1. rutile germanium(IV) oxide (space group P4₂/mnm, tetragonal), complex formed by substitutional arsenic on the germanium site and substitutional nitrogen on the oxygen site, charge 0, atom: Ge with 1 N at 1.86 Å and 5 O at 1.90 to 1.96 Å, 1.9 Å from the defect: r2SCAN ΔSCF (remark: such values missed their lab check) ΔEB(Ge 2p) relative to the perfect crystal -0.42 eV, initial-state contribution to the Ge 2p core-level shift relative to the perfect crystal -0.35 eV, final-state contribution to the Ge 2p core-level shift relative to the perfect crystal -0.07 eV
2. CHNH₂* → NH₂* + CH* on Al-terminated Al₃Ta(110): RPBE//rev-vdW-DF2 (remark: not checked against measurements) ΔrE for separately adsorbed species -1.11 eV